amorphous ternary oxide containing indium and gallium in a mole ratio of 3 to 1, O atom (bonded to 4 In; to 5 In without the defect; 2.78 Å from the defect) at an O vacancy (charge +2; the missing O was bonded to 3 In; nearest metals In at 2.3 Å, In at 2.4 Å, In at 2.5 Å, In at 2.8 Å and Ga at 3.7 Å) by DFT (r2SCAN) (remark: such values missed their lab check; a learned potential made the glass; the sign means little, as η is near 1) -> ¹⁷O quadrupole coupling C_Q (eQV_zz/h) -3.12 MHz, η (EFG) 0.97
gas-phase reaction Hf(SiH3)Cl3 → HfCl3 + SiH3 by a collision-limit estimate on CCSD(T)//PBE0-D3(BJ) (remark: not checked against measurements) -> log10 of an upper bound on the high-pressure rate constant in s⁻¹ at 200 °C -10.2, log10 of an upper bound on the high-pressure rate constant in s⁻¹ at 300 °C -5.3, log10 of an upper bound on the high-pressure rate constant in s⁻¹ at 400 °C -1.8
a-In2O3, O atom (of a hydroxyl; neighbours In at 2.24 Å (which has 6 O), In at 2.27 Å (6 O); H at 0.985 Å; 0.99 Å from the defect) at interstitial H (charge -1; as a hydroxyl; nearest metals In at 2.6 Å, In at 2.7 Å, In at 3.0 Å, In at 3.1 Å and In at 3.2 Å) by DFT (r2SCAN) (remark: not checked against measurements; a learned potential made the glass; it may ionize in a larger cell; metals trap two of the electrons, and in HSE06 such forms are almost never as stable as charge +1; includes a lasting rearrangement of the glass; without the cell's charged background, about 0.2 eV higher per unit of positive charge; with the core hole its sign may differ) -> O 1s binding energy shift in the initial-state approximation, relative to the O mean in the pristine film 0.71 eV, defect-induced initial-state shift in the O 1s binding energy of the same atom 1.16 eV
inward diffusion of H at the Ru(10-10) surface, 1.4 H atoms/nm², from its most stable site up to 2.15 Å deep to that 2.15 to 4.3 Å deep, no tunneling by RPBE + harmonic transition-state theory on rescaled rev-vdW-DF2 geometries and vibrations -> log10 k (k in s⁻¹) at 200 °C 6.2, log10 k (k in s⁻¹) at 300 °C 7.4, log10 k (k in s⁻¹) at 400 °C 8.2
MgO(100), initially unterminated, after 2.8 O/nm² were exchanged for 2 Cl each, 1.41 nm² supercell by r2SCAN+rVV10 (remark: a rebuilt layer, which a real surface needn't reach) -> mean net atomic charge (Bader) of added Cl with 2 Mg neighbors -0.87 e, average Cl–Mg distance for added Cl with 2 bonded Mg neighbours 2.429 Å
dissociative electron ionisation of isolated SnOCl2 to SnOCl⁺ + Cl + 2e⁻ (cation rearranged) by B2GP-PLYP-D3(BJ)//ωB97X-D3(BJ) (remark: not checked against measurements) -> 0 K thermochemical threshold energy 11.53 eV
amorphous indium gallium zinc oxide (In:Ga:Zn = 2:1:1 in atomic ratio) with interstitial hydrogen, mean of the samples by HSE06 (relaxed in HSE06) + transition-state theory with r2SCAN prefactors (remark: a learned potential made the glass; the activation energy is too high, to judge by measurements) -> log₁₀(D / cm² s⁻¹) at 100 °C for EF = E_CBM, including trapping at q = -1 -18.7, log₁₀(D / cm² s⁻¹) at 200 °C for EF = E_CBM, including trapping at q = -1 -15.0, log₁₀(D / cm² s⁻¹) at 300 °C for EF = E_CBM, including trapping at q = -1 -12.6, log₁₀(D / cm² s⁻¹) at 400 °C for EF = E_CBM, including trapping at q = -1 -11.0
bond scission of adsorbed CHNC that gives CNC* and H* on cobalt (0001) by RPBE//rev-vdW-DF2 (remark: not checked against measurements) -> reaction energy for separately adsorbed reactants and products 0.14 eV
hydroxylated ZrO2(-111) in the monoclinic phase, with 4.5 bridging OH/nm², reaction Ru(tmm)(CO)3 → Ru(tmm)(CO)2* + CO (Ru(tmm)(CO)3 = tricarbonyl(trimethylenemethane)ruthenium) at a full inhibitor layer of 3-hexyne (bound by hexyne + H* → C6H11*; 3.0 per nm²), A = 1.33 nm², P = 10 Pa by transition-state theory on HSE06-D3(BJ)//r2SCAN+rVV10 (remark: not checked against measurements; from a constrained structure, not a true saddle; with estimated vibrations) -> Arrhenius activation energy of the surface reaction starting from the adsorbed state at 250 °C 4.35 eV, log10 of the forward rate constant from the adsorbed state (s⁻¹) at 250 °C -29.0, log10 of the reaction probability per impingement at T = 250 °C -43.5
tetragonal (P42/nmc) ZrO2 with Al on 6.25% of the cation sites, Sc on 6.25% of the cation sites and compensating vacancies on 3.12% of the O sites, stress-free, one quasi-random Zr28Al2Sc2O62 cell by DFT-LDA (remark: not checked against measurements; the tetragonal cell is distorted, and is tetragonal only on average) -> computed band gap (counting any defect levels) 3.79 eV
Si(100)-(2×1), with one H on each dimer atom, etch step Cl2(g) → Cl (on its neighbour Si) + Cl (on the site's own Si), with the surface's Si-Si (the named bond) parted (the first reaction of Cl2 near the Si-Si dimer bond of (*Si)2(*SiH)SiH), 1.18 nm² cell by HSE06-D3(BJ)//r2SCAN+rVV10 with a CCSD(T) cluster correction (remark: r2SCAN+rVV10 missed its lab check on barriers; another bond may react more easily) -> reaction barrier with respect to the adsorbed reactant 0.74 eV, TS energy relative to separated reactants 0.53 eV, Ea,rev 4.05 eV, effective barrier, defined as the largest rise from any state to a later state 0.74 eV
a-TiO2 slab with 4.1 surface OH per nm², reaction C4H10O3P* + H2O → BuPO3H2 + OH* at a full inhibitor layer of butylphosphonic acid (bound by BuPO3H2 + OH* → PC4H10O3* + H2O; 3.4 per nm²), surface cell area 1.46 nm² by optB88-vdW//r2SCAN+rVV10 (remark: r2SCAN+rVV10 missed its lab check on layers' densities and losses; one patch of a glass that a learned potential made) -> final-state energy with products adsorbed, relative to reactants at infinite separation 1.12 eV, net reaction energy with reactants and products at infinite separation 1.75 eV, desorption energy E_des of the gas-phase product 0.63 eV
gas-phase dissociative attachment (e + BCl2(NH2) → NH2⁻ + BCl2) by B2GP-PLYP-D3(BJ)//ωB97X-D3(BJ) (remark: not checked against measurements) -> 0 K thermochemical threshold energy 5.08 eV
(0001) face of wurtzite-structure ZnO after hydroxylation, carrying 5.6 OH bridges per nm², surface Zn atom (bonded to 5 O; 1.0 Å below the adsorbate-free surface's top heavy atom; one of 2 alike) beside the adsorbed product of the step OH* + aniline → NHPh* + H2O, surface coverage 0.92 nm⁻² by r2SCAN on r2SCAN+rVV10 geometries (remark: the slab has an unscreened polarization field; the product may have lower forms) -> Bader effective charge of zinc in the ground state 1.38 e, QTAIM charge of Zn in the presence of the core hole, including the hole's charge 1.96 e, peak-to-peak variation of the initial-state zinc 2p3/2 shift among like atoms 0.06 eV
amorphous In-Ga-Zn oxide (In:Ga:Zn = 1:1:4), In atom (bonded to 5 O and 1 H; to 5 O without the defect; 1.91 Å from the defect) at interstitial H (charge -1; as H on metal; nearest metals Zn at 1.7 Å, In at 1.9 Å, Zn at 2.5 Å, In at 2.9 Å and Zn at 3.2 Å) by LAK on r2SCAN geometries (remark: such values missed their lab check, which had only other elements; a learned potential made the glass; usually not the lowest form at this charge) -> ¹¹⁵In nuclear quadrupole coupling constant (C_Q) 155 MHz
the reaction hfac* + HCOOH* → Hhfac* + HCOO* on Rh(211), Hhfac: hexafluoroacetylacetone (enol), hfac: hexafluoroacetylacetonate by RPBE//rev-vdW-DF2 (remark: the top lies below the separated reactants or products) -> Ea relative to separately adsorbed reactants -0.21 eV
a-InGaZnO4, Ga atom (bonded to 4 O; 3.12 Å from the defect) at interstitial H (charge -1; as a hydroxyl; nearest metals Zn at 2.3 Å, Ga at 2.3 Å, Ga at 2.5 Å, Ga at 2.6 Å and Zn at 2.9 Å) by DFT (r2SCAN) (remark: such values missed their lab check; a learned potential made the glass; it may ionize in a larger cell; metals trap two of the electrons, and in HSE06 such forms are almost never as stable as charge +1; the sign means little, as η is near 1) -> ⁷¹Ga quadrupole coupling constant (C_Q) 8.8 MHz, η (EFG) 0.94
bare (010) face of beta-phase Ga2O3, reaction Ga* + CH3OH(g) → Ga(OCH3)* + H* (on O) at a top Ga atom (originally bonded to 3 O), 1.37 nm² supercell by r2SCAN+rVV10 (remark: not checked against measurements; the surface is metastable, as it has a lower form) -> reaction energy of the ligand uptake step -2.88 eV
interstitial Cd solute atom in hydrogen-containing amorphous silicon nitride (SiN:H, 20% H), net charge +1, Fermi energy at midgap, cell average over ground-state sites by DD-PBE0 on r2SCAN geometries (remark: not checked against measurements; the glass is a bond-switching model; the guest binds to a flaw of the glass in some cells) -> solution energy referenced to the isolated Cd atom 1.19 eV
amorphous In-Ga-Zn-O (In:Ga:Zn = 3:1:1), Ga atom (bonded to 4 O; 3.97 Å from the defect) at an O vacancy (charge +2; the missing O was bonded to 2 In, 1 Ga and 1 Zn; nearest metals Zn at 2.1 Å, In at 2.5 Å, In at 2.5 Å, Ga at 2.7 Å and In at 3.5 Å) by DFT (r2SCAN) (remark: such values missed their lab check; a learned potential made the glass; includes a lasting rearrangement of the glass; the sign means little, as η is near 1) -> ⁷¹Ga quadrupole coupling constant (C_Q) 18.9 MHz, η (EFG) 0.90
one Fe atom on free-standing monolayer h-BN with a 21.8° tilt boundary of pentagons and heptagons, with B-B bonds by rev-vdW-DF2 on r2SCAN+rVV10 geometries (remark: the same calculation in r2SCAN+rVV10 missed its lab check) -> Eb at the lowest-energy site, relative to the free atom (positive = bound) 1.11 eV, transition-state energy for penetration relative to the free atom 0.30 eV, most favourable site energy, adatom on the perfect sheet taken as zero -0.82 eV, saddle-point energy for permeation through the sheet, relative to an adatom on the pristine sheet 0.59 eV
rutile TiO2, (101) film strained 50% of the way to the lattice of MoO2, space group P1, the ideal rutile cell's axes by r2SCAN+rVV10 (remark: this method missed its lab check; its symmetry isn't settled; r2SCAN+rVV10 missed a lab check of how strain shifts anatase's soft mode; undoped rutile TiO2 comes out much too soft) -> a-axis soft-mode frequency 95 cm-1, frequency of the soft mode polarized along b 83 cm-1, soft phonon frequency for polarization along c 95 cm-1, proportion of the ionic dielectric response along a arising from the soft phonon 0.25, soft-mode fraction of the ionic dielectric tensor component ε_ion,bb 0.15, Δε_soft/ε_ion along c 0.29
the aqueous cleavage of the Ti-O bond of Ti(OH)2F-OTi(OH)3 (a cluster model of TiO2) by water, 3 further explicit waters, in pure water, hydrolysis by LC-ωPBE-D3(BJ)/SMD//B3LYP-D4 (remark: this method missed its lab check; the metal has fewer neighbors than in many solids, so may react far more easily than its film; the metal may hold too few waters; ωB97M-V's barriers on metals are below measured ones; forms with a further bridge, which can be much lower, were left out) -> overall free-energy barrier ΔG‡ (25 °C, largest climb from the reactants or any earlier minimum) 41.9 kJ mol⁻¹, log10 of the pseudo-first-order Eyring rate constant per bond in s⁻¹ at 25 °C in pure water 5.5
O vacancy with added 2 F near the interface of SiO2 on the polar faces of 4H-SiC, 0.9 Å into the amorphous SiO2 from interface 1, the Si face (0001) of 4H-SiC against SiO2 by DFT (r2SCAN) (remark: one site in one model; not checked against measurements) -> energy of the passivation reaction with atoms taken from or returned to F2 molecules, for a Fermi level in the middle of the 4H-SiC band gap (negative when exothermic) -7.89 eV, passivation reaction energy (negative if exothermic) from 2 HF, releasing H2 (Fermi level at mid-gap of 4H-SiC) -2.26 eV
NbSi2 in P6_222, substitutional N (N_Nb) in the off-centre configuration by LAK + defect scattering theory (remark: not checked against measurements) -> average residual resistivity per at.% over crystal directions, dilute limit 67.5 μΩ cm per at.%
aqueous cleavage of the Hf-O bond of Hf(OH)3-OTi(OH)3 (a cluster model of doped or mixed HfO2) by water, hydrolytic cleavage in neat water with 3 additional explicit waters by B3LYP-D4/C-PCM (remark: this method missed its lab check; the metal has fewer neighbors than in many solids, so may react far more easily than its film; the metal may hold too few waters; ωB97M-V's barriers on metals are below measured ones; forms with a further bridge, which can be much lower, were left out) -> rise in G at 25 °C evaluated between the same two points as the ωB97M-V barrier 66.9 kJ mol⁻¹
gas-phase reaction Mo(NEt2)4 → Mo(NEt2)3 + NEt2 by r2SCAN-D4//PBE0-D3(BJ) (remark: not checked against measurements) -> BDE at 298 K 245.3 kJ mol⁻¹
gaseous GeOF, name: fluorooxogermanium by ωB97M-V without VV10//ωB97X-D3(BJ) (remark: not checked against measurements) -> static isotropic electronic polarizability α_iso 5.68 Å³
the gas-phase dissociation MgCl(NCO) → Mg(NCO) + Cl by CCSD(T)//ωB97X-D3(BJ) (remark: not checked against measurements) -> bond dissociation energy (BDE) at 0 K 4.76 eV
wurtzite AlN with Dy on 33.3% of the cation sites, stress-free, one quasi-random Al32Dy16N48 cell by r2SCAN+rVV10 -> average Bader charge of Al 2.48 e, average Bader charge of Dy 1.86 e, average Bader charge of N -2.28 e
α-cristobalite SiO2(101) with 4.9 single silanols per nm², reaction O-Sn(NMe2)3* + H → O-Sn(NMe2)2* + HNMe2 (ligand's removal by a hydrogen atom; following O-H* + Sn(NMe2)4 → O-Sn(NMe2)3* + HNMe2; the grafted Sn is bonded to one O of the surface), 1.63 nm² cell by transition-state theory on HSE06-D3(BJ)//r2SCAN+rVV10 with a ωB97M-V cluster correction (remark: not checked against measurements; a barrierless path may exist; a lower path may exist) -> base-10 logarithm of the per-site rate (s⁻¹, per free site) of barrier crossing from the gas at 1 Torr and 200 °C 2.8, base-10 logarithm of the per-site rate (s⁻¹, per free site) of barrier crossing from the gas at 1 Torr and 300 °C 3.2, base-10 logarithm of the per-site rate (s⁻¹, per free site) of barrier crossing from the gas at 1 Torr and 400 °C 3.4
gas-phase reaction GeH3(NHtBu) → GeH2 + tBuNH2 by transition-state theory on CCSD(T)//PBE0-D3(BJ) (remark: not checked against measurements) -> log10[k∞(200 °C)/s⁻¹] -11.7, log10[k∞(300 °C)/s⁻¹] -7.3, log10[k∞(400 °C)/s⁻¹] -4.2